First-principles data

At the PBEsol on r2SCAN geometries level, Be on the Hf site (Be_Hf) in HfB2 (hafnium diboride) [P6/mmm] (chemical potentials bounded by the elemental phases or spontaneous vacancy formation, competing compounds not considered) (remark: not checked against measurements; may not be converged with the cell's size) shows a Be impurity formation energy in the Hf-rich limit, referenced to bulk Be of 4.43 eV and a Be impurity formation energy in the B-rich limit, referenced to bulk Be of 1.20 eV. At the RPBE + transition-state theory with a kT/h prefactor level, a Ga dangling bond (backed by three N) near the interface of Al2SiO5 on GaN(0001) (0.9 Å into the GaN from interface 1, the Ga face, (0001), of GaN against Al2SiO5, total charge 0, reaction: Ga-H + H′2 → Ga-H′ + HH′) (remark: one path at one site in one model; not checked against measurements) shows a common logarithm of the forward rate coefficient in s⁻¹, with zero-point correction, at 125 °C of 1.8, a common logarithm of the forward rate coefficient in s⁻¹, with zero-point correction, at 400 °C of 6.6, a log10 k_r (s⁻¹, ZPE-corrected, T = 125 °C) of 5.6 and a log10 k_r (s⁻¹, ZPE-corrected, T = 400 °C) of 8.8. According to r2SCAN meta-GGA, an O atom (bonded to 1 In, 1 Ga and 1 Zn; 2.59 Å from the defect) at an O vacancy (charge 0; the missing O was bonded to 2 In and 2 Ga; nearest metals Ga at 1.6 Å, In at 2.0 Å, In at 2.2 Å, Ga at 2.2 Å and Zn at 3.5 Å) in amorphous In-Ga-Zn oxide (In:Ga:Zn = 2:3:1) (remark: not checked against measurements; a learned potential made the glass; with the core hole its sign may differ) has an initial-state O 1s core-level binding energy shift relative to the O average in the defect-free film of 0.00 eV and an initial-state O 1s core-level binding energy shift relative to the same atom in the defect-free structure of 0.14 eV. At the ωB97X-D3(BJ) level, gaseous CoH(Me-amd) (Me-amd: N,N'-dimethylacetamidinate) shows a net dipole moment of 4.06 D. At the r2SCAN meta-GGA level, H diffusion along the Σ17 (530)[001] symmetric tilt grain boundary in bcc Mo (remark: this method missed its lab check) shows an excess energy of H on a substitutional site over the most favorable H configuration there of 1.29 eV and an interstitial hydrogen energy relative to the most stable hydrogen state there of 0.00 eV. At the binary-encounter-Bethe (BEB) theory on Hartree-Fock orbitals with an ωB97M-V threshold level, gaseous Ru(allyl)(CO) (name: (allyl)(carbonyl)ruthenium) (remark: not checked against measurements) shows a total EI cross section (8 eV) of 0.0364 Å². According to PBEsol on HSE06 geometries, the complex formed by an interstitial H atom and an interstitial H atom (H_i–H_i) in θ-aluminium oxide (charge -1, spin 1/2, about C1 symmetry, nucleus: H with 2 Al at 1.62 to 1.63 Å, part of the defect, 2.18 Å from the atom with the most spin) (remark: this charge is never the stable one) has a ¹H isotropic hyperfine coupling constant of 0.23 MHz, an electron–nuclear dipolar coupling A_dip of ¹H (A∥ = A_iso + 2A_dip) of 3.79 MHz and a spin density integrated over the atom's Voronoi cell of 0.000 electrons. At the LAK on r2SCAN geometries level, an O atom (bonded to 1 In and 3 Zn; 3.41 Å from the defect) at interstitial H (charge -1; as a hydroxyl; nearest metals Zn at 2.4 Å, Zn at 2.5 Å, Zn at 2.7 Å, Zn at 2.8 Å and Zn at 2.8 Å) in amorphous In-Zn-O with In:Zn = 1:5 (remark: such values missed their lab check; a learned potential made the glass; it may ionize in a larger cell; metals trap two of the electrons, and in HSE06 such forms are almost never as stable as charge +1) shows an oxygen-17 quadrupolar coupling C_Q of -1.92 MHz. According to r2SCAN meta-GGA, the Cl-O pair (both atoms off-center substitutionals on Ir sites) in Ir (iridium) [Fm-3m] (supercell of 108 sites, Cl and O 2.23 Å apart on sites 2.72 Å apart, no host atom adjacent to both, 4 Ir around Cl, 2 Ir around O) (remark: this method missed its lab check on indium's pairs in Cu and Ag; may include binding to the vacancies beside the guests; the interaction reaches far, so further shells and periodic images may matter) has a binding energy E_b (positive values indicate an attractive interaction) of 0.897 eV. According to LAK on r2SCAN geometries, a Ga atom (bonded to 5 O; 3.94 Å from the defect) at interstitial H (charge -1; as H on metal; nearest metals In at 1.8 Å, In at 1.9 Å, In at 2.7 Å, In at 3.0 Å and Zn at 3.2 Å) in amorphous multicomponent oxide with In, Ga and Zn cations in a mole ratio of 3:2:1 (remark: such values missed their lab check; a learned potential made the glass; usually not the lowest form at this charge) has a ⁷¹Ga quadrupolar coupling constant C_Q of 19.1 MHz. According to transition-state theory with Eckart tunneling on ωB97M-V//ωB97X-D3(BJ), the gas-phase ligand exchange Ti(CH3)Cl3 + SiH2Cl2 → TiHCl3 + SiHCl2CH3 (remark: not checked against measurements) has a common logarithm of the high-pressure limiting rate coefficient in cm³ molecule⁻¹ s⁻¹ at 100 °C of -32.3, a common logarithm of the high-pressure limiting rate coefficient in cm³ molecule⁻¹ s⁻¹ at 200 °C of -28.8, a common logarithm of the high-pressure limiting rate coefficient in cm³ molecule⁻¹ s⁻¹ at 300 °C of -26.6 and a common logarithm of the high-pressure limiting rate coefficient in cm³ molecule⁻¹ s⁻¹ at 400 °C of -25.0. According to PBE0-D3(BJ)//ωB97X-D3(BJ), the gas-phase dissociation MgCp(SiH3) → MgCp + SiH3 (remark: not checked against measurements) has a bond dissociation energy (BDE) at 0 K of 2.54 eV. At the DFT (PBEsol) level, Sc,Cl-codoped polar orthorhombic ZrO2 (Pca2₁) with Sc on 6.25% of cation sites and Cl on 3.12% of anion sites (unstressed, one Zr30Sc2O62Cl2 SQS, uniform polarization inversion, polar → tetragonal → reversed polar) (remark: the same calculation in r2SCAN+rVV10 missed its lab check; real films switch at far lower fields) shows an intrinsic E_c from the steepest slope of the path (forward) of 11.5 MV/cm and a homogeneous-switching coercive field from the path's steepest slope, backward of 9.2 MV/cm. According to transition-state theory on RPBE//r2SCAN+rVV10, the etch step (*Si)SiF3 → *SiF + SiF2(g) (SiF2 leaving; once the site has reacted with 2 HF) on Si(110), with one H on each top Si atom (1.25 nm² cell) (remark: r2SCAN+rVV10 missed its lab check on barriers; a lower path may exist) has a log10 of the first-order rate constant (s⁻¹) for crossing the reaction barrier at 25 °C of -11.5, a log10 of the first-order rate constant (s⁻¹) for crossing the reaction barrier at 250 °C of -0.8 and a log10 of the first-order rate constant (s⁻¹) for crossing the reaction barrier at 600 °C of 5.0. According to RPBE//rev-vdW-DF2, the surface reaction Si(CH3)3(OC(CH3)(CHC(CH3)(O)))(ads) → Si(CH3)2(OC(CH3)(CHC(CH3)(O)))(ads) + CH3(ads) on Co(0001) (remark: DFT didn't follow the whole path) has a transition-state energy relative to the gas-phase reactant of 2.36 eV. At the HSE06 hybrid DFT level, the complex formed by N on the C site and a C-on-Si antisite (N_C–C_Si) in 3C-carborundum [F-43m] (lowest-energy structure taken separately for each charge) (remark: not checked against measurements) shows a minimum principal component of the elastic dipole tensor for q = 0 (positive = expansive) of -20.6 eV, a median of the three elastic dipole tensor eigenvalues for the defect with charge 0 (positive when the crystal tends to expand) of -20.6 eV and a largest principal value of the elastic dipole tensor in charge state 0 (positive for lattice expansion) of 7.3 eV.